Calculated properties

Formula & Case & Theory & Remark & Ru 3d5/2 binding energy (referenced to the Fermi level, calibrated to one measured line) [eV] & XPS chemical shift of Ru 3d5/2 from the substrate component [eV] \\
\hline
Ru(0001) fully covered with fcc-site H & surface Ru atom (bonded to H and 12 Ru; 2.1 Å below the adsorbate-free surface's top heavy atom; one of 3 alike) beside intact adsorbed AlH3(NMe3), coverage 0.99 per nm² & PBEsol ΔSCF on r2SCAN+rVV10 geometries & its lab check passed, but had no case like this & 280.01 & 0.02 \\